[DFT-PBEsol] BaNbMnSb2 in I-4m2, on the lattice of BaNbMnAs2: density of electronic states g(E) within roughly 0.2 eV on either side of the Fermi level = 0.531 states/eV per atom, spin polarization ratio near the Fermi energy = -23.61 %, largest single-site spin moment (m_max) = 2.451 μ_B
[MACE-MPA-0+D3(BJ) (machine-learned potential)] NaBH8O7 in P-1, -1% biaxial strain in the (001) plane: total energy per atom referenced to zero strain = 0.277 meV atom⁻¹, average in-plane stress (tensile positive) = -0.504 GPa
[DFT-PBEsol] Al4Br7 in R-3m: average volume per atom = 30 Å3/atom
[SevenNet-0+D3(BJ) (machine-learned potential)] MgGeTi2O6 in R3, -3% biaxial strain in the (11-20) plane: total energy per atom referenced to zero strain = 4.937 meV atom⁻¹, average in-plane stress (tensile positive) = -4.882 GPa